First-principles data

Within r²SCAN, Bi₄Ba₈O₁₇ (Cm) is found to have a formation energy of -2.18 eV per atom.